Crystal & Space group & Theory & Remark & Energy relative to the composition-weighted average of SrNiO$_3$ and SrMnO$_3$ in their Pm$\bar{3}$m forms [meV per atom] \\
\hline
strontium manganese nickel oxide Sr$_3$MnNi$_2$O$_9$ & P$\bar{3}$m1, no. 164 & DFT (r2SCAN) & doubtful: the cell and its end members may not have kept one structure & 0.541 \\